DFT results

MgZnO₂ (magnesium zinc oxide) in R3̄m, ordered R3̄m structure with 12% unlike-atom pairs | revTPSS (remark: doubtful: it includes the strain energy of another functional's geometry) | E_rel (reference: R3̄m ordering, 25% unlike pairs): 0.796 meV/atom